Simulation summary

With r²SCAN-D4//ωB97X-D3(BJ), we obtain for the gas-phase DEA channel Ag(O₂CH) + e⁻ → Ag⁻ + O₂CH (remark: not checked against measurements) a thermochemical threshold energy at 0 K of 1.63 eV.
Calculations on TaI⁺ formation from gas-phase TaOI (e⁻ + TaOI → TaI⁺ + O + 2e⁻) with r²SCAN-D4//ωB97X-D3(BJ) (remark: not checked against measurements; a ground state's spin is unsure) yield a thermochemical threshold energy at 0 K of 15.37 eV.
Calculations on the gas-phase dissociative electron attachment e⁻ + Ir(acac)(cod) → Ir(cod)⁻ + acac (acac: acetylacetonato, cod: 1,5-cyclooctadiene) with PBE0-D3(BJ)//ωB97X-D3(BJ) (remark: not checked against measurements) yield a thermochemical threshold energy at 0 K of 4.63 eV.
With CCSD(T)//ωB97X-D3(BJ), we obtain for the gas-phase ion-pair formation e⁻ + AlH2(NH2) → AlH(NH2)⁺ + H⁻ + e⁻ (remark: not checked against measurements) a thermochemical threshold energy at 0 K of 9.80 eV.